Simulation summary

| crystal | space group | case | functional | distance between the Al-N neighbours that the load stretches most (at 15% tensile strain) [Å] | distance between the Al-N neighbours that the load stretches most (at 18% tensile strain) [Å] | distance between the Al-N neighbours that the load stretches most (at 21% tensile strain) [Å] |
|---|---|---|---|---|---|---|
| AlN | P63mc, No. 186 | wurtzite, uniaxial strain perpendicular to the (11-20) plane, in-plane lattice parameters fixed | r²SCAN | 2.045 | 2.085 | 2.128 |